DFT results

| compound | case | theory | remark | result |
|---|---|---|---|---|
| Si(001)-2×1 with all other surface sites capped by H | band of the rock of GeH3 bonded to Ge (2 modes per cell) at the reacting site before the step GeH3* → GeH* + H2(g) (at the two atoms of one dimer (Ge-GeH3 and Ge-H)), cell covering 2.4 square nanometres | DFT-PBEsol | not checked against measurements | infrared intensity (per cell, field normal to the surface) 0.9 km/mol |
| (101)-oriented alpha-cristobalite SiO₂ with 4.9 Q3 Si-OH surface sites per nm² | band of the Hf-O stretch of O bonded to Hf and Si (mixed with the O-Si stretch of SiH3 bonded to O; one mode per cell) at the reacting site after the step Hf-O-H* + SiH3(NiPr2) → Hf-O-SiH3* + HNiPr2 (earlier: HfCl4 binds at O-H and loses Cl as HCl, then H2O replaces the grafted group's Cl with OH, releasing HCl (three times)), cell covering 1.6 square nanometres | DFT-PBEsol | not checked against measurements; the product may have lower forms; less sure, as it couples to atoms that were held; rough, from few k-points | infrared intensity (per cell, summed over both in-plane directions) 13 km/mol |